DFT results

Formula & Case & Theory & Remark & Result \\
\hline
halite-type Ga$_{0.75}$Sc$_{0.25}$N with indium replacing 8.33% of the host cations & stress-free, Ga$_{32}$Sc$_{12}$In$_4$N$_{48}$ SQS supercell, one configuration & r²SCAN+rVV10 & not checked against measurements & lattice constant a 4.329 Å \\
O/Ru(10$\bar{1}$5) adlayer system with atomic O & surface cell area 1.35 nm² & r²SCAN+rVV10//rev-vdW-DF2 & the surface itself rearranges; lies above a mixture of thinner and denser layers in rev-vdW-DF2 & mean formation energy per adsorbate (20.7 per nm², against O2(g)) -1.86 eV \\
gaseous WBr2⁻ & sextet, anion of: tungsten dibromide & ωB97X-D3(BJ) & a ground state's spin is unsure & Hirshfeld charge on the W atom -0.11 e; Hirshfeld charge on each Br atom -0.45 e; Hirshfeld spin population on the W atom 4.64; Hirshfeld spin population on each Br atom 0.18 \\
splitting of CH$_3$N(C)CH$_2$C(CH)O* into co-products CH$_3$N(C)CH$_2$CO* and CH* on the (111) face of nickel & - & rev-vdW-DF2 & not checked against measurements & reaction energy (each species adsorbed separately) -0.01 eV \\
amorphous oxide of In and Zn in the atomic ratio 1:3 & O atom (bonded to 1 In and 3 Zn; 3.94 Å from the defect) at an O vacancy holding two H (charge +2; as one H on metal and a hydroxyl; the missing O was bonded to 2 In and 2 Zn; nearest metals Zn at 1.8 Å, Zn at 2.3 Å, In at 2.5 Å, In at 2.6 Å and Zn at 2.8 Å) & HSE06 on r²SCAN geometries & such values missed their lab check; a learned potential made the glass & quadrupole coupling C_Q of ¹⁷O -2.10 MHz \\
(101)-oriented α-cristobalite SiO$_2$ with a single-silanol surface concentration of 4.9 × 10¹⁴ cm⁻² & C atom (in C9H27N3Sn; bonded to H, 2 C and Sn) of reacted Sn(iPr)(NMe2)3 (turned into C9H27N3Sn (with H2 from the slab, on O)), at a coverage of 0.61/nm² & PBEsol ΔSCF on r²SCAN+rVV10 geometries & its lab check passed, but had no case like this; other products may be lower & core-level C 1s binding energy (from the vacuum level of the adsorbate-free surface, calibrated to one measured line) 290.51 eV \\
the aqueous oxidation of the Si-H bond of Si(SiH3)3-H (a cluster model of silicon) by HO2⁻ & 3 further explicit waters, etchant at 1 mol/L, multistep oxidation & B3LYP-D4/C-PCM & this method missed its lab check & Gibbs energy rise at 25 °C (between the two points that set ωB97M-V's barrier) 88.0 kJ/mol \\
second intermediate in Ge–O bond cleavage of Ge(OH)$_3$-OGe(OH)$_3$ (GeO$_2$ cluster model) by HCl in water & 3 further explicit waters, etchant at 1 mol/L, its parts already together, associative path; at this point: adduct & ωB97M-V/SMD//B3LYP-D4 & - & Ge-O Wiberg bond order (bond to the leaving group) 0.41; intrinsic atomic orbital charge on the central Ge 1.61 e; intrinsic atomic orbital charge on the leaving O -0.79 e; Ge-Cl Wiberg bond order (new bond) 0.62 \\